Relaxed structures from a DFT study of these cases:
- a Ge dangling bond (backed by three Ge) with N in place of the Ge near the interface of SiO2 on Ge(001)
- a Ge dangling bond (backed by three Ge) near the interface of SiO2 on Ge(001)

They can include metastable forms and reference structures, such as a clean host or a free molecule. Learned potentials proposed many of the starting structures, and made any amorphous part.

A periodic cell (Ge95H3NO71Si30), relaxed in HSE06:
200
Lattice="11.3532 0 0 0 11.3532 0 -0.0758 -0.4005 28.642" pbc="T T T"
O 10.991 0.118 0.018
O 8.122 7.973 0.008
O 11.279 5.671 0.344
O 5.636 11.132 0.352
Ge 9.933 10.13 0.609
Ge 6.971 6.894 0.788
Ge 10.256 4.33 0.865
Ge 6.568 1.131 1.003
Ge 1.233 6.609 1.07
Ge 4.548 9.967 1.102
Ge 2.176 1.931 1.321
N 3.469 3.341 1.606
Ge 8.407 5.415 2.126
Ge 11.238 8.466 2.125
Ge 8.406 11.265 2.212
Ge 0.068 2.736 2.313
Ge 5.132 2.687 2.32
Ge 2.791 5.025 2.303
Ge 5.673 8.253 2.364
Ge 2.916 11.227 2.446
Ge 9.888 1.273 3.615
Ge 6.894 4.054 3.555
Ge 4.165 6.746 3.608
Ge 9.814 6.965 3.554
Ge 1.322 9.773 3.634
Ge 7.12 9.736 3.71
Ge 1.292 4.071 3.939
Ge 4.228 1.178 3.994
Ge 8.391 2.666 5.001
Ge 2.731 8.265 5.001
Ge 5.621 5.478 5.106
Ge 11.195 5.603 5.115
Ge 8.492 8.316 5.118
Ge 11.279 11.191 5.081
Ge 5.712 11.094 5.216
Ge 2.742 2.627 5.279
Ge 9.785 4.111 6.473
Ge 1.327 6.945 6.539
Ge 7.027 6.915 6.517
Ge 4.162 9.672 6.488
Ge 9.892 9.755 6.529
Ge 1.296 1.207 6.598
Ge 7.087 1.245 6.556
Ge 4.212 4.084 6.575
Ge 11.224 2.694 7.914
Ge 2.761 5.511 7.945
Ge 5.59 8.305 7.929
Ge 2.755 11.121 7.934
Ge 5.631 2.652 7.969
Ge 8.42 5.504 7.954
Ge 11.295 8.364 7.982
Ge 8.481 11.171 7.959
Ge 4.181 1.209 9.347
Ge 1.329 4.082 9.35
Ge 7 9.751 9.334
Ge 9.864 1.271 9.36
Ge 7.027 4.088 9.395
Ge 4.183 6.916 9.373
Ge 9.85 6.922 9.377
Ge 1.346 9.772 9.414
Ge 11.277 -0.111 10.79
Ge 2.754 2.636 10.762
Ge 8.446 2.654 10.788
Ge 5.593 5.502 10.797
Ge 11.284 5.501 10.787
Ge 2.788 8.35 10.784
Ge 8.41 8.36 10.776
Ge 5.594 11.155 10.778
Ge 7.021 1.222 12.183
Ge 4.185 4.05 12.186
Ge 9.882 4.047 12.201
Ge 1.366 6.946 12.174
Ge 6.99 6.949 12.219
Ge 4.176 9.764 12.236
Ge 9.804 9.845 12.162
Ge 1.342 1.262 12.253
Ge 8.438 5.483 13.543
Ge 11.281 8.457 13.478
Ge 5.62 2.616 13.598
Ge 2.78 5.493 13.572
Ge 8.393 -0.147 13.684
Ge 11.28 2.663 13.704
Ge 5.564 8.355 13.688
Ge 2.733 11.159 13.666
Ge 9.907 6.964 14.797
Ge 4.151 1.248 15.041
Ge 7.063 4.046 14.976
Ge 9.835 1.243 15.147
Ge 1.317 4.195 15.064
Ge 4.124 6.919 15.076
Ge 1.318 9.727 15.089
Ge 6.958 9.777 15.134
Ge 0.36 6.167 16.206
Ge 8.68 8.444 16.247
Ge 3.015 2.989 16.309
Ge 5.474 5.287 16.318
Ge 2.225 7.827 16.326
Ge 8.779 3.046 16.404
Ge 5.527 -0.108 16.529
H 9.868 4.115 16.54
Ge 10.998 10.882 16.496
O 4.221 4.164 16.845
O 9.92 9.536 16.825
O 6.594 1.029 17.358
O 8.242 7.618 17.73
O 6.418 5.684 17.774
O 10.868 6.09 17.774
H 2.526 8.161 17.786
O 4.604 10.442 17.829
O 2.406 2.374 17.861
O 8.353 2.725 18.098
O 5.691 8.097 18.127
O -0.044 -0.034 18.19
Si 6.914 7.074 18.443
Si 7.024 1.963 18.608
O 1.235 4.545 18.78
Si 5.182 9.398 18.93
O 5.875 3.007 19.005
Si 2.221 3.331 19.146
Si 0.129 5.638 19.194
O 8.972 10.634 19.339
Si 10.573 10.777 19.531
O 3.579 4.035 19.615
O 6.44 10.006 19.711
O 0.787 6.919 19.935
O 7.271 1.118 19.953
O 7.267 7.02 20.041
O 4.075 8.923 19.984
O 11.068 9.302 19.951
Si 5.06 3.782 20.138
O 10.367 4.962 20.126
Si 7.646 10.928 20.2
O 1.679 2.472 20.401
O 5.614 5.232 20.494
O 10.883 0.458 20.732
Si 0.513 8.241 20.827
O 9.558 2.677 21.227
Si 6.892 5.908 21.166
Si 9.577 4.288 21.35
O 8.07 4.827 21.315
O 1.888 8.938 21.321
Si 3.422 8.448 21.373
O 3.383 6.827 21.505
O 5.036 2.997 21.551
O 7.872 10.668 21.769
Si 10.462 1.499 21.882
Si 1.635 2.968 21.943
O 1.696 4.614 21.889
O 11.108 7.773 22.186
Si 2.69 5.759 22.515
O 0.366 2.227 22.58
O 4.22 9.13 22.603
O 10.317 4.662 22.744
O 6.5 6.436 22.654
O 2.869 2.503 22.858
Si 4.252 3.331 22.928
Si 8.205 0.093 23.145
O 9.695 0.692 23.054
O 3.897 4.897 23.178
O 7.206 1.337 23.376
O 4.878 0.208 23.518
O 1.812 6.662 23.533
Si 0.407 7.48 23.646
Si 4.374 10.078 23.904
O 5.156 2.789 24.123
Si 5.821 1.326 24.197
Si 9.934 5.202 24.211
O 8.356 5.436 24.16
Si 7.066 6.373 24.18
O 0.637 8.904 24.374
O 7.998 10.408 24.357
O 10.735 6.574 24.496
O 7.515 7.862 24.562
O 2.927 10.262 24.576
O 5.509 9.482 24.905
Si 7.106 9.307 25.127
O 10.21 4.16 25.42
O 6.139 5.759 25.378
Si 1.7 9.597 25.367
O 6.072 1.053 25.776
O 8.256 2.476 26.056
O 2.327 8.417 26.272
O 0.97 10.704 26.311
Si 9.182 3.699 26.584
H 9.595 7.857 26.619
Si 6.832 2.1 26.747
O 7.544 9.352 26.693
Si 6.528 5.015 26.785
O 5.98 3.489 26.856
O 8.159 4.931 26.945
Si 8.677 8.551 27.543
O 9.908 3.198 27.929
Si 2.493 8.334 27.865
Si 0.999 10.95 27.922
O 5.964 5.824 28.073
O 7.133 1.485 28.193
O 1.879 0.92 28.273
O 1.991 6.883 28.314
O 4.003 8.629 28.319
O 1.608 9.546 28.532

A periodic cell (Ge95H3NO71Si30, charge +1, net moment 1 μB), relaxed in HSE06:
200
Lattice="11.3532 0 0 0 11.3532 0 -0.0758 -0.4005 28.642" pbc="T T T"
O 11.001 0.122 0.022
O 8.118 7.992 0.017
O 11.284 5.66 0.34
O 5.626 11.131 0.347
Ge 9.937 10.133 0.585
Ge 6.97 6.898 0.775
Ge 10.257 4.325 0.853
Ge 6.569 1.127 0.986
Ge 1.235 6.611 1.05
Ge 4.546 9.963 1.094
Ge 2.182 1.935 1.309
N 3.475 3.344 1.6
Ge 8.409 5.421 2.123
Ge 11.237 8.466 2.107
Ge 8.408 11.26 2.197
Ge 0.067 2.729 2.31
Ge 5.136 2.687 2.308
Ge 2.795 5.028 2.289
Ge 5.677 8.249 2.367
Ge 2.912 11.224 2.445
Ge 6.896 4.057 3.542
Ge 9.817 6.968 3.541
Ge 9.885 1.267 3.604
Ge 4.168 6.743 3.6
Ge 1.319 9.767 3.623
Ge 7.123 9.737 3.698
Ge 1.292 4.072 3.923
Ge 4.229 1.177 3.982
Ge 8.392 2.667 4.996
Ge 2.733 8.263 4.999
Ge 5.621 5.473 5.106
Ge 11.194 5.603 5.112
Ge 8.494 8.314 5.117
Ge 11.28 11.189 5.077
Ge 5.713 11.09 5.214
Ge 2.745 2.63 5.274
Ge 7.086 1.245 6.546
Ge 9.786 4.11 6.465
Ge 1.326 6.944 6.53
Ge 7.028 6.912 6.507
Ge 4.165 9.67 6.481
Ge 9.892 9.755 6.521
Ge 1.3 1.207 6.585
Ge 4.212 4.083 6.571
Ge 11.226 2.693 7.915
Ge 2.76 5.511 7.949
Ge 5.592 8.303 7.933
Ge 2.759 11.12 7.936
Ge 5.633 2.649 7.973
Ge 8.422 5.502 7.958
Ge 11.295 8.362 7.984
Ge 8.481 11.171 7.961
Ge 4.182 1.209 9.345
Ge 1.331 4.079 9.346
Ge 7.002 9.75 9.33
Ge 9.864 1.27 9.356
Ge 7.027 4.087 9.392
Ge 4.184 6.914 9.37
Ge 9.85 6.923 9.374
Ge 1.347 9.773 9.409
Ge 11.277 -0.114 10.797
Ge 2.755 2.636 10.772
Ge 8.45 2.655 10.796
Ge 5.594 5.5 10.806
Ge 11.288 5.501 10.793
Ge 2.789 8.35 10.79
Ge 8.411 8.359 10.786
Ge 5.597 11.153 10.789
Ge 7.025 1.222 12.184
Ge 4.187 4.048 12.19
Ge 9.887 4.049 12.202
Ge 1.369 6.945 12.175
Ge 6.989 6.949 12.223
Ge 4.176 9.762 12.237
Ge 9.804 9.846 12.165
Ge 1.341 1.261 12.255
Ge 11.282 8.455 13.493
Ge 5.621 2.612 13.613
Ge 2.784 5.493 13.586
Ge 8.439 5.481 13.553
Ge 8.398 -0.145 13.699
Ge 11.28 2.664 13.717
Ge 5.565 8.355 13.7
Ge 2.734 11.159 13.676
Ge 9.91 6.959 14.804
Ge 4.152 1.243 15.048
Ge 7.07 4.04 14.981
Ge 1.317 4.196 15.07
Ge 4.126 6.921 15.087
Ge 1.323 9.725 15.096
Ge 6.96 9.78 15.137
Ge 9.836 1.249 15.158
Ge 0.361 6.167 16.224
Ge 3.016 2.986 16.326
Ge 5.484 5.286 16.328
Ge 2.23 7.829 16.345
Ge 8.682 8.443 16.259
Ge 8.779 3.05 16.429
Ge 5.529 -0.109 16.543
Ge 11.004 10.886 16.509
H 9.867 4.119 16.562
O 4.228 4.162 16.835
O 9.922 9.54 16.815
O 6.588 1.041 17.353
O 8.246 7.626 17.741
O 6.443 5.675 17.77
O 10.859 6.086 17.779
H 2.534 8.167 17.802
O 4.611 10.426 17.828
O 2.404 2.374 17.87
O 8.342 2.727 18.113
O 5.689 8.076 18.134
O -0.032 -0.035 18.195
Si 6.923 7.066 18.455
Si 7.009 1.965 18.619
O 1.203 4.523 18.789
Si 5.189 9.385 18.936
O 5.858 3.01 19.005
Si 2.215 3.332 19.16
Si 0.114 5.632 19.207
O 8.98 10.659 19.334
Si 10.581 10.78 19.54
O 3.57 4.064 19.591
O 6.46 9.989 19.695
O 0.782 6.915 19.933
O 11.061 9.297 19.946
O 7.248 1.111 19.956
O 7.284 7.007 20.047
O 4.079 8.924 19.987
Si 5.043 3.794 20.134
O 10.341 4.971 20.132
Si 7.651 10.926 20.199
O 1.706 2.467 20.421
O 5.609 5.241 20.486
O 10.903 0.456 20.739
Si 0.51 8.239 20.826
O 9.564 2.668 21.224
Si 6.89 5.898 21.172
O 8.052 4.801 21.327
O 1.886 8.939 21.311
Si 9.566 4.279 21.357
Si 3.419 8.449 21.374
O 5.003 3.008 21.543
O 3.379 6.829 21.507
O 7.879 10.662 21.765
Si 10.47 1.495 21.888
O 1.698 4.616 21.895
Si 1.64 2.97 21.964
O 11.107 7.775 22.186
Si 2.689 5.764 22.523
O 0.367 2.229 22.589
O 4.215 9.135 22.602
O 10.308 4.658 22.747
O 6.495 6.431 22.657
O 2.865 2.514 22.895
Si 4.249 3.342 22.938
Si 8.211 0.087 23.142
O 9.701 0.682 23.054
O 3.898 4.909 23.189
O 7.214 1.334 23.369
O 4.88 0.218 23.505
O 1.81 6.67 23.537
Si 0.404 7.484 23.647
Si 4.369 10.092 23.896
O 5.178 2.801 24.114
Si 5.827 1.331 24.184
Si 9.931 5.206 24.213
O 8.353 5.44 24.169
Si 7.058 6.37 24.183
O 0.633 8.908 24.375
O 7.996 10.403 24.354
O 10.731 6.578 24.496
O 7.497 7.861 24.569
O 2.92 10.284 24.563
O 5.499 9.497 24.905
Si 7.093 9.311 25.123
O 10.21 4.167 25.426
O 6.132 5.751 25.38
Si 1.7 9.61 25.355
O 6.07 1.053 25.766
O 8.252 2.48 26.048
O 2.344 8.437 26.262
O 0.968 10.71 26.308
Si 9.177 3.7 26.579
H 9.581 7.84 26.61
Si 6.829 2.098 26.737
O 7.535 9.356 26.692
Si 6.523 5.009 26.783
O 5.975 3.484 26.867
O 8.153 4.929 26.955
Si 8.669 8.548 27.528
O 9.899 3.19 27.927
Si 2.495 8.337 27.852
Si 1.006 10.954 27.915
O 5.959 5.824 28.073
O 7.138 1.474 28.181
O 1.886 0.926 28.268
O 1.973 6.888 28.289
O 4.005 8.606 28.328
O 1.621 9.554 28.528

A periodic cell (Ge95H3NO71Si30, charge -1, net moment 1 μB), relaxed in HSE06:
200
Lattice="11.3532 0 0 0 11.3532 0 -0.0758 -0.4005 28.642" pbc="T T T"
O 8.098 7.956 0.006
O 11.264 5.691 0.379
O 5.642 11.116 0.367
Ge 9.913 10.138 0.632
Ge 6.954 6.882 0.805
Ge 10.263 4.333 0.889
Ge 6.573 1.117 1.028
Ge 1.234 6.624 1.104
Ge 4.54 9.962 1.118
Ge 2.174 1.912 1.279
N 3.475 3.297 1.535
Ge 8.401 5.407 2.142
Ge 11.228 8.482 2.12
Ge 2.846 5.027 2.204
Ge 8.41 11.275 2.232
Ge 0.089 2.732 2.314
Ge 5.136 2.685 2.28
Ge 5.662 8.251 2.384
Ge 2.896 11.225 2.441
Ge 9.89 1.294 3.625
Ge 6.883 4.038 3.555
Ge 4.125 6.756 3.604
Ge 9.813 6.971 3.555
Ge 1.313 9.773 3.643
Ge 7.117 9.739 3.716
Ge 1.339 4.114 3.886
Ge 4.234 1.185 3.97
Ge 8.394 2.683 5.009
Ge 2.738 8.288 5.011
Ge 5.606 5.489 5.086
Ge 11.211 5.599 5.094
Ge 8.49 8.318 5.121
Ge 11.28 11.207 5.082
Ge 2.747 2.644 5.25
Ge 5.701 11.1 5.214
Ge 7.084 1.252 6.549
Ge 9.798 4.124 6.474
Ge 7.018 6.916 6.509
Ge 1.327 6.954 6.529
Ge 4.156 9.691 6.505
Ge 9.892 9.764 6.527
Ge 1.305 1.229 6.586
Ge 4.212 4.09 6.567
Ge 11.237 2.709 7.91
Ge 2.759 5.517 7.939
Ge 8.422 5.515 7.947
Ge 5.59 8.313 7.926
Ge 2.761 11.152 7.937
Ge 5.63 2.659 7.965
Ge 11.296 8.37 7.978
Ge 8.479 11.18 7.956
Ge 7.002 9.757 9.333
Ge 4.181 1.228 9.357
Ge 9.871 1.282 9.353
Ge 1.334 4.091 9.355
Ge 7.03 4.097 9.389
Ge 4.184 6.922 9.369
Ge 9.849 6.933 9.376
Ge 1.349 9.788 9.405
Ge 11.278 -0.103 10.788
Ge 2.76 2.653 10.775
Ge 8.451 2.662 10.782
Ge 5.593 5.506 10.796
Ge 11.286 5.513 10.785
Ge 2.789 8.362 10.777
Ge 8.412 8.37 10.779
Ge 5.598 11.164 10.777
Ge 7.027 1.23 12.181
Ge 4.189 4.061 12.197
Ge 9.884 4.057 12.199
Ge 1.368 6.959 12.172
Ge 6.991 6.957 12.217
Ge 4.177 9.773 12.234
Ge 9.806 9.855 12.165
Ge 1.345 1.271 12.253
Ge 8.438 5.491 13.543
Ge 11.285 8.468 13.481
Ge 5.629 2.625 13.598
Ge 2.784 5.508 13.573
Ge 2.735 -0.186 13.667
Ge 8.397 -0.137 13.685
Ge 11.281 2.67 13.703
Ge 5.563 8.361 13.685
Ge 9.91 6.971 14.798
Ge 4.159 1.256 15.04
Ge 7.067 4.054 14.981
Ge 1.32 4.203 15.06
Ge 4.124 6.931 15.082
Ge 1.32 9.736 15.095
Ge 6.959 9.782 15.131
Ge 9.839 1.252 15.15
Ge 0.361 6.171 16.205
Ge 8.682 8.452 16.247
Ge 3.022 2.999 16.303
Ge 5.474 5.295 16.32
Ge 2.223 7.835 16.333
Ge 8.784 3.053 16.408
Ge 5.529 -0.107 16.528
Ge 11 10.889 16.5
H 9.873 4.121 16.553
O 9.915 9.548 16.835
O 4.219 4.177 16.863
O 6.607 1.017 17.364
O 8.244 7.629 17.736
O 6.421 5.692 17.779
O 10.868 6.084 17.778
H 2.517 8.164 17.796
O 4.605 10.451 17.839
O 2.412 2.374 17.855
O 8.361 2.724 18.105
O 5.694 8.105 18.135
O -0.047 -0.035 18.203
Si 6.917 7.08 18.445
Si 7.034 1.957 18.608
O 1.265 4.561 18.772
Si 5.179 9.404 18.936
O 5.88 2.999 19
Si 2.222 3.325 19.141
Si 0.14 5.632 19.191
O 8.968 10.623 19.35
Si 10.569 10.769 19.538
O 3.581 3.997 19.652
O 6.431 10.01 19.73
O 0.79 6.915 19.936
O 7.279 1.119 19.958
O 7.266 7.025 20.046
O 4.07 8.921 19.987
O 11.066 9.295 19.96
Si 5.077 3.767 20.144
O 10.393 4.936 20.128
Si 7.644 10.928 20.21
O 1.638 2.472 20.382
O 5.623 5.223 20.488
O 10.875 0.443 20.748
Si 0.512 8.232 20.832
O 9.557 2.668 21.237
Si 6.897 5.904 21.165
O 8.084 4.831 21.303
O 1.887 8.928 21.329
Si 9.586 4.28 21.351
Si 3.423 8.439 21.375
O 3.384 6.816 21.502
O 5.083 2.989 21.561
O 7.873 10.67 21.779
Si 10.46 1.49 21.895
Si 1.629 2.959 21.928
O 1.692 4.604 21.885
O 11.108 7.753 22.186
Si 2.692 5.744 22.51
O 0.371 2.215 22.585
O 4.224 9.117 22.603
O 10.321 4.652 22.746
O 6.501 6.422 22.654
O 2.882 2.483 22.809
Si 4.261 3.313 22.919
O 9.693 0.688 23.07
Si 8.202 0.09 23.159
O 3.898 4.878 23.166
O 7.204 1.336 23.387
O 4.887 0.193 23.522
O 1.815 6.644 23.53
Si 0.41 7.462 23.647
Si 4.373 10.066 23.907
O 5.137 2.769 24.133
Si 5.82 1.315 24.212
Si 9.934 5.188 24.216
O 8.359 5.431 24.151
Si 7.065 6.362 24.184
O 0.644 8.886 24.361
O 7.988 10.398 24.362
O 10.74 6.558 24.499
O 7.508 7.854 24.561
O 2.92 10.256 24.561
O 5.502 9.467 24.91
Si 7.099 9.295 25.14
O 10.207 4.143 25.419
O 6.139 5.741 25.375
Si 1.697 9.587 25.362
O 6.077 1.04 25.785
O 8.264 2.461 26.069
O 2.338 8.42 26.268
O 0.944 10.691 26.281
Si 9.185 3.689 26.597
H 9.581 7.868 26.636
O 7.53 9.346 26.7
Si 6.84 2.084 26.765
Si 6.529 5.003 26.791
O 5.988 3.474 26.855
O 8.16 4.924 26.934
Si 8.664 8.554 27.571
O 9.917 3.209 27.939
Si 2.472 8.332 27.87
Si 0.963 10.942 27.896
O 5.96 5.811 28.071
O 1.847 0.907 28.229
O 7.138 1.461 28.201
O 1.942 6.89 28.302
O 3.979 8.623 28.336
O 1.578 9.548 28.512
O 10.873 -0.286 28.612

A periodic cell (Ge95H3NO71Si30, charge -2), relaxed in HSE06:
200
Lattice="11.3532 0 0 0 11.3532 0 -0.0758 -0.4005 28.642" pbc="T T T"
O 11.243 5.712 0.432
O 5.633 11.085 0.378
Ge 9.889 10.124 0.668
Ge 6.923 6.864 0.83
Ge 10.272 4.329 0.917
Ge 6.575 1.081 1.039
Ge 1.262 6.611 1.143
Ge 4.529 9.932 1.138
Ge 2.158 1.838 1.248
N 3.486 3.163 1.45
Ge 3.011 4.995 2.013
Ge 11.226 8.478 2.119
Ge 8.389 5.392 2.155
Ge 5.13 2.636 2.256
Ge 0.126 2.741 2.326
Ge 8.415 11.285 2.258
Ge 5.644 8.239 2.425
Ge 2.867 11.182 2.449
Ge 6.843 4.034 3.549
Ge 9.893 1.329 3.631
Ge 4.039 6.778 3.603
Ge 9.81 6.971 3.555
Ge 7.115 9.741 3.724
Ge 1.286 9.761 3.674
Ge 1.447 4.195 3.786
Ge 4.218 1.165 3.961
Ge 8.387 2.712 5.008
Ge 5.568 5.52 5.061
Ge 11.254 5.593 5.051
Ge 2.748 8.335 5.051
Ge 8.49 8.319 5.126
Ge 11.273 11.232 5.088
Ge 2.749 2.671 5.213
Ge 5.694 11.102 5.222
Ge 7.085 1.264 6.543
Ge 9.819 4.146 6.455
Ge 7.005 6.919 6.499
Ge 1.327 6.967 6.524
Ge 4.149 9.725 6.545
Ge 9.892 9.775 6.527
Ge 1.313 1.262 6.573
Ge 4.215 4.097 6.557
Ge 11.245 2.732 7.904
Ge 2.759 5.525 7.931
Ge 8.434 5.535 7.931
Ge 5.591 8.325 7.93
Ge 2.766 11.204 7.95
Ge 5.634 2.673 7.962
Ge 11.299 8.38 7.976
Ge 8.478 11.191 7.955
Ge 9.879 1.296 9.344
Ge 7.005 9.768 9.336
Ge 4.186 1.258 9.375
Ge 1.339 4.106 9.358
Ge 7.044 4.113 9.378
Ge 4.186 6.928 9.367
Ge 9.849 6.95 9.377
Ge 1.355 9.809 9.396
Ge 11.282 -0.09 10.785
Ge 2.767 2.683 10.79
Ge 8.46 2.675 10.776
Ge 5.602 5.516 10.793
Ge 11.292 5.53 10.783
Ge 2.792 8.377 10.77
Ge 8.418 8.386 10.784
Ge 5.603 11.179 10.778
Ge 7.037 1.243 12.179
Ge 4.2 4.081 12.211
Ge 9.892 4.069 12.197
Ge 1.374 6.975 12.171
Ge 6.996 6.969 12.217
Ge 4.183 9.784 12.232
Ge 9.813 9.87 12.169
Ge 1.35 1.285 12.252
Ge 8.445 5.502 13.542
Ge 11.291 8.482 13.483
Ge 5.641 2.638 13.599
Ge 2.794 5.531 13.579
Ge 2.739 -0.176 13.665
Ge 8.406 -0.121 13.687
Ge 11.286 2.68 13.704
Ge 5.567 8.37 13.686
Ge 9.918 6.981 14.799
Ge 4.169 1.263 15.035
Ge 7.079 4.064 14.985
Ge 1.329 4.214 15.057
Ge 4.131 6.945 15.095
Ge 1.33 9.744 15.096
Ge 6.969 9.79 15.127
Ge 9.848 1.262 15.158
Ge 0.368 6.177 16.206
Ge 3.032 3.006 16.296
Ge 5.485 5.302 16.321
Ge 2.227 7.845 16.343
Ge 8.687 8.458 16.25
Ge 8.791 3.061 16.416
Ge 5.533 -0.106 16.524
Ge 11.008 10.893 16.499
H 9.878 4.127 16.577
O 9.919 9.554 16.844
O 4.233 4.178 16.862
O 6.608 1.013 17.376
O 8.243 7.641 17.746
O 6.431 5.688 17.79
O 10.87 6.082 17.781
H 2.51 8.176 17.809
O 4.611 10.447 17.839
O 2.425 2.374 17.852
O 8.362 2.727 18.115
O -0.035 -0.044 18.209
O 5.69 8.094 18.155
Si 6.923 7.077 18.455
Si 7.036 1.958 18.613
O 1.236 4.527 18.791
Si 5.179 9.403 18.939
O 5.88 2.999 19.006
Si 2.231 3.317 19.14
Si 0.133 5.625 19.194
O 8.968 10.626 19.343
Si 10.57 10.76 19.535
O 3.582 4.026 19.625
O 6.432 10.009 19.733
O 0.799 6.906 19.932
O 7.28 1.119 19.965
O 4.067 8.934 19.993
O 11.054 9.283 19.965
Si 5.067 3.772 20.138
O 10.376 4.954 20.139
O 7.274 7.014 20.056
Si 7.647 10.927 20.209
O 1.691 2.446 20.39
O 5.62 5.22 20.503
O 10.876 0.435 20.745
Si 0.509 8.219 20.829
O 9.563 2.665 21.231
Si 6.897 5.899 21.178
O 8.076 4.815 21.319
O 1.88 8.922 21.326
Si 9.583 4.277 21.36
Si 3.418 8.442 21.378
O 5.046 2.977 21.545
O 3.384 6.818 21.5
O 7.886 10.661 21.774
Si 10.461 1.483 21.89
Si 1.643 2.946 21.931
O 1.704 4.591 21.871
O 11.106 7.728 22.179
Si 2.696 5.736 22.501
O 0.375 2.208 22.573
O 4.213 9.12 22.608
O 6.498 6.419 22.665
O 2.876 2.483 22.847
O 10.319 4.639 22.756
Si 4.261 3.309 22.922
O 9.696 0.684 23.067
Si 8.206 0.079 23.158
O 3.905 4.876 23.159
O 7.207 1.326 23.374
O 4.883 0.197 23.518
O 1.812 6.622 23.523
Si 0.411 7.445 23.642
Si 4.367 10.072 23.912
O 5.159 2.773 24.121
Si 5.828 1.311 24.207
Si 9.931 5.18 24.227
O 8.359 5.434 24.15
Si 7.06 6.356 24.2
O 0.659 8.873 24.334
O 7.988 10.388 24.357
O 10.742 6.548 24.5
O 7.495 7.851 24.572
O 2.914 10.265 24.564
O 5.499 9.473 24.907
Si 7.095 9.295 25.151
O 10.202 4.134 25.425
O 6.135 5.726 25.383
Si 1.693 9.575 25.358
O 6.086 1.031 25.775
O 8.273 2.446 26.082
O 2.345 8.415 26.261
O 0.901 10.662 26.255
Si 9.186 3.681 26.615
H 9.563 7.888 26.661
O 7.519 9.357 26.706
Si 6.846 2.064 26.774
Si 6.523 4.987 26.805
O 5.991 3.453 26.852
O 8.154 4.914 26.932
Si 8.637 8.558 27.602
Si 2.444 8.313 27.872
Si 0.915 10.911 27.875
O 9.926 3.217 27.952
O 5.942 5.782 28.081
O 1.804 0.869 28.191
O 7.132 1.423 28.199
O 1.881 6.883 28.28
O 3.947 8.597 28.355
O 1.542 9.53 28.493
O 10.824 -0.311 28.578
O 7.968 7.533 28.63
